First-principles data

We ran PBEsol ΔSCF on r2SCAN+rVV10 geometries on a Ga atom (in C4H10Ga; bonded to 2 C, and to 2 O of the surface) of reacted GaEt3 (split into C4H10Ga (on O) and C2H5 (on Ga)) on bare (010) β-Ga2O3 (adsorbed at a surface density of 0.73 × 10¹⁴ per cm²) (remark: its lab check passed, but had no case like this; the surface is metastable, as it has a lower form; other products may be lower) and found that its ΔEB(Ga 2p3/2) relative to the substrate line is -0.16 eV. When a surface Ga atom (bonded to 3 N, and to C of the adsorbate; 0.1 Å above the adsorbate-free surface's top heavy atom; one of 2 alike) beside reacted AlMe3 (split into CH3Al (on Ga and N) and 2 × CH3 (on Ga)) on bare (10-10) face of GaN (adsorbed at a surface density of 1.01 × 10¹⁴ per cm²) is calculated with r2SCAN ΔSCF on r2SCAN+rVV10 geometries (remark: its lab check passed, but had no case like this; other products may be lower), the ΔEB(Ga 2p3/2) relative to the substrate line is 0.03 eV, the Ga 2p3/2 XPS shift due to initial-state effects, measured from the substrate's own peak is -0.06 eV and the final-state term of ΔEB(Ga 2p3/2) relative to the substrate peak is 0.09 eV.